In the lab, Y2Ge2O7 (P41212) shows a refractive index of 1.84.
Q: What does DFT (r2SCAN) give for Y₂Ge₂O₇ (C2/m)?
A: The softest optical mode frequency at q = 0 (negative if unstable) is 41.25 cm^-1, the orientationally averaged electronic relative permittivity εr,∞ is 3.272 and the long-wavelength refractive index n∞ averaged over polarisation directions is 1.809.

Task: estimate the hybrid DFT (HSE06) result for OsLaSi₃ (I4mm) (-1% biaxial strain in the (001) plane).
Answer: softest optical mode frequency at q = 0 (negative if unstable) 128.8 cm^-1

Task: estimate the PET-OMAD-S (machine-learned potential) result for TaNb5As2P4 (Imm2) (-3% biaxial strain in the (001) plane, other dimensions held).
Answer: softest optical mode frequency at q = 0 (negative if unstable) 55.29 cm^-1

Q: What does SevenNet-l3i5 (machine-learned potential) give for SnAg₂Au₂Sb (I4mm)?
A: The softest optical mode frequency at q = 0 (negative if unstable) is 34.46 cm^-1.

Task: estimate the SevenNet-l3i5 (machine-learned potential) result for MnTi₃Mo₂ (R3̄m) (on the lattice of Ta2Ti3Mn).
Answer: softest optical mode frequency at q = 0 (negative if unstable) 77.33 cm^-1

Task: estimate the MACE-MPA-0 (machine-learned potential) result for Al₂GeO₅ (Cmcm).
Answer: softest optical mode frequency at q = 0 (negative if unstable) 149.6 cm^-1

Task: estimate the PBEsol+D3 result for Cu₂LiKBr₄ (I222) (-1% uniaxial strain along [010]).
Answer: softest optical mode frequency at q = 0 (negative if unstable) 21.04 cm^-1

Task: estimate the hybrid DFT (HSE06) result for GaFeCo₂ (P4/mmm) (on the lattice of Co2FeAl).
Answer: softest optical mode frequency at q = 0 (negative if unstable) 152.2 cm^-1

Task: estimate the DFT (PBEsol) result for Sc6Sb2PS3 (C2/m) (on the lattice of Sc6As2PS3).
Answer: softest optical mode frequency at q = 0 (negative if unstable) 88.79 cm^-1

Task: estimate the DFT (r2SCAN) result for Hf₂N₂Se (P6₃/mmc) (+1.5% biaxial strain in the (0001) plane).
Answer: softest optical mode frequency at q = 0 (negative if unstable) 50.98 cm^-1

Task: estimate the DFT (LDA) result for antiperovskite ZnNi₃C (+1.6% biaxial strain in the (001) plane).
Answer: softest optical mode frequency at q = 0 (negative if unstable) 137.9 cm^-1

Q: What does r2SCAN+D3(BJ) give for CdSbSe3 (R-3)?
A: The softest optical mode frequency at q = 0 (negative if unstable) is 27.81 cm^-1.

Task: estimate the PET-MAD-S 1.6 (machine-learned potential) result for Mg4LaY (F-43m) (-3% biaxial strain in the (110) plane).
Answer: softest optical mode frequency at q = 0 (negative if unstable) 83.24 cm^-1

Q: What does DFT (PBEsol) give for Co₅Rh (P4/mmm) (on the lattice of RhCu5)?
A: The softest optical mode frequency at q = 0 (negative if unstable) is 96.06 cm^-1.

Task: estimate the PET-OMAD-S (machine-learned potential) result for ZnBe₃S₂Se₂ (R3m).
Answer: softest optical mode frequency at q = 0 (negative if unstable) 61.05 cm^-1

Q: What does DFT (r2SCAN) give for Ga₇NSb₆ (I4̄m2)?
A: The softest optical mode frequency at q = 0 (negative if unstable) is -150.9 cm^-1.

Q: What does r2SCAN+rVV10 give for Ti4MoS5Se5 (P3m1)?
A: The softest optical mode frequency at q = 0 (negative if unstable) is 17.61 cm^-1.

Q: What does DFT (PBEsol) give for Ca₂NI (P6₃/mmc) (+3% biaxial strain in the (10-10) plane)?
A: The softest optical mode frequency at q = 0 (negative if unstable) is 45.03 cm^-1, the orientationally averaged electronic relative permittivity εr,∞ is 5.742 and the long-wavelength refractive index n∞ averaged over polarisation directions is 2.396.

Q: What does r2SCAN+D3(BJ) give for TiSrSi₂O₇ (Cmcm)?
A: The softest optical mode frequency at q = 0 (negative if unstable) is 74.94 cm^-1, the orientationally averaged electronic relative permittivity εr,∞ is 3.098 and the long-wavelength refractive index n∞ averaged over polarisation directions is 1.760.

Task: estimate the DFT (PBEsol) result for AlIn₃P₃Sb (Pmm2) (+3% biaxial strain in the (100) plane, other dimensions held).
Answer: softest optical mode frequency at q = 0 (negative if unstable) 60.86 cm^-1

Task: estimate the DFT (LDA) result for Y₂S₂Se (Immm).
Answer: softest optical mode frequency at q = 0 (negative if unstable) 57.42 cm^-1

Task: estimate the DFT (PBEsol) result for AlGa₅N₆ (Cmmm) (+2% biaxial strain in the (001) plane, other dimensions held).
Answer: softest optical mode frequency at q = 0 (negative if unstable) 131.3 cm^-1

Task: estimate the PET-OMat-S (machine-learned potential) result for SnHgAgCuSe₂Te₂ (C2).
Answer: softest optical mode frequency at q = 0 (negative if unstable) 25.89 cm^-1

Task: estimate the optB88-vdW result for ScZnAsSe (R3m).
Answer: softest optical mode frequency at q = 0 (negative if unstable) 50.48 cm^-1

Q: What does PET-MAD-S 1.6 (machine-learned potential) give for Ga₂In₂NSb₃ (Cm) (at 3 GPa)?
A: The softest optical mode frequency at q = 0 (negative if unstable) is 37.46 cm^-1.

Task: estimate the DFT (PBEsol) result for InAuTe₄ (C2/m).
Answer: softest optical mode frequency at q = 0 (negative if unstable) -41.34 cm^-1

Q: What does PET-OMat-S (machine-learned potential) give for PdRhO₂ delafossite (-1% uniaxial strain along [11-20])?
A: The softest optical mode frequency at q = 0 (negative if unstable) is 132.7 cm^-1.

Q: What does MACE-MPA-0 (machine-learned potential) give for ordered Sn₀.₁Ge₀.₉ (I4̄m2)?
A: The softest optical mode frequency at q = 0 (negative if unstable) is 51.60 cm^-1.

In experiments on AlAgS2 (chalcopyrite, I-42d), the refractive index is 2.3.
Q: What does DFT (PBEsol) give for AlAgS₂ (P3m1)?
A: The softest optical mode frequency at q = 0 (negative if unstable) is 46.54 cm^-1, the orientationally averaged electronic relative permittivity εr,∞ is 8.078, the long-wavelength refractive index n∞ averaged over polarisation directions is 2.842 and the optical birefringence (extraordinary minus ordinary) is 0.188.

Task: estimate the DFT (PBEsol) result for IrBa (R3̄m) (remark: doubtful).
Answer: softest optical mode frequency at q = 0 (negative if unstable) 59.66 cm^-1

Task: estimate the SevenNet-0 (machine-learned potential) result for MoCrLa₂O₈ (C2) (+3% uniaxial strain along [001], other dimensions held).
Answer: softest optical mode frequency at q = 0 (negative if unstable) 26.31 cm^-1

Q: What does SevenNet-l3i5 (machine-learned potential) give for ZnCuPdLa (R3m)?
A: The softest optical mode frequency at q = 0 (negative if unstable) is 77.46 cm^-1.